First-principles data

MgNiIn5 [P4/mmm], neutral Ni vacancy, 28-atom cell, from the pure elements
functional: PBEsol
formation energy: 0.44 eV